Crystal	Symmetry	System	Method	Remark	Result
Ru2Si3 (ruthenium sesquisilicide)	P-3m1	-	PBEsol	-	density of states within about 0.2 eV of the Fermi level 0.519 states/eV per atom; Drude plasma energy (mean over directions) 5.717 eV; Drude plasma energy (in the basal plane) 5.947 eV; Drude plasma energy (along c) 5.228 eV; resistivity times mean free path, ρλ (mean over directions) 9.252 10⁻¹⁶ Ω m²; resistivity times mean free path, ρλ (in the basal plane) 8.656 10⁻¹⁶ Ω m²
MgMoBr6	R-3	-	r2SCAN	-	density of states within about 0.2 eV of the Fermi level 0.372 states/eV per atom; spin polarisation near the Fermi level 100 %; shear modulus (Hill average) 18.41 GPa; Young's modulus (Hill average) 45.25 GPa; elastic constant C11 47.52 GPa; elastic constant C12 12.35 GPa
HfNbNiSi3	Amm2	-	r2SCAN	-	density of states within about 0.2 eV of the Fermi level 0.466 states/eV per atom
MoPdZn2	P4/mmm	on the lattice of NbPdZn2	OFR2	doubtful: it relaxed to a cell whose proportions differ from the given one's by over 8%	density of states within about 0.2 eV of the Fermi level 0.525 states/eV per atom; mean Fermi velocity 4.990 10⁵ m/s